Crystal, Symmetry, System, Method, Remark, Result
Ba2LaRuO6, R-3, "Te substituting for Ru, 1 in 4", PBEsol, not the ground state, total magnetic moment per cell 8 μB; largest single-site spin moment (m_max) 1.520 μB
CsBeCl3, C2/m, "(110) surface, 7.0 Å film", r2SCAN, -, conduction band minimum below the vacuum level 0.6 eV
Mg7Y3Ru, P63/mmc, -, r²SCAN+SOC, -, density of electronic states g(E) within roughly 0.4 eV on either side of the Fermi level 0.600 states/eV per atom
tialite (TiAl2O5), -, "molybdenum on the titanium site (Mo_Ti), sublattice concentration 1/6", DD-r²SCANH, "doubtful: differences from other cells or methods may come from unequal k-meshes, smearings or other settings", largest single-site spin moment (m_max) 1.197 μB
Ti4InC2P, P-6m2, "(11-20) surface, 4.7 Å film", HSE06, doubtful: it includes the strain energy of another functional's geometry, surface energy per unit area 2.4 J m-2
Cu5AuPt2, No. 139, "cobalt on the copper site (Co_Cu) (next to 8 Cu and 4 Pt), sublattice concentration 1/20", r2SCAN, doubtful, density of electronic states g(E) within roughly 0.4 eV on either side of the Fermi level 0.406 states/eV per atom; DOS spin polarization near EF -9.39 %
Ru5V4Sc, No. 123, -, PBEsol, without LO-TO splitting, highest phonon wavenumber at q = 0 (without LO–TO splitting) 308 cm^-1
In2PtCa8, No. 12, -, HSE06, -, calculated bandgap energy 0.0 eV